| crystal | system | method | mean separation of the defect's aluminum atom from 4 neighbouring nitrogen atoms [Å] |
|---|---|---|---|
| β-trisilicon tetranitride | point defect Al_Si, charge -1, Cs symmetry | PBEsol at r2SCAN's lattice | 1.829 |